[GGA-PBEsol] dicobalt silicide (P6_3/mmc): formation enthalpy = -0.5 eV atom⁻¹; vs observed: Co2Si (Pnma): formation enthalpy -27.6 kcal/mol (298 K, listed as formation energy)
[r2SCAN+D3(BJ)] SnHfSe2Te2 (Cm): formation enthalpy = -0.7 eV atom⁻¹
[r²SCAN] Au5Ru (C2/m): formation enthalpy = 0.2 eV atom⁻¹
[GGA-PBEsol] Al3VTi4 (I4/mmm): formation enthalpy = -0.3 eV atom⁻¹
[WC] Au6TiY (P1), P1 chemical order, 67% hetero-pairs (remark: doubtful: it includes the strain energy of another functional's geometry): formation enthalpy = -0.5 eV atom⁻¹
[r2SCAN+D3(BJ)] C10H12N2O8S2 (P-1): formation enthalpy = -0.5 eV atom⁻¹
[r²SCAN] CrRu3 (Pm-3m): formation enthalpy = 0.2 eV atom⁻¹
[r2SCAN+D3(BJ)] La4PtPS2 (P2/m) (remark: doubtful: it includes the strain energy of another functional's geometry): formation enthalpy = -2.0 eV atom⁻¹
[GGA-PBEsol] V3Ti2N5 (P-6m2): formation enthalpy = -1.5 eV atom⁻¹
[HSE] In3CdCo4 (P4/mmm): formation enthalpy = 0.5 eV atom⁻¹
[HSE] CsNa2Bi (R-3m): formation enthalpy = -0.4 eV atom⁻¹
[HSE] HfMn2P2 (I4/mmm): formation enthalpy = -0.2 eV atom⁻¹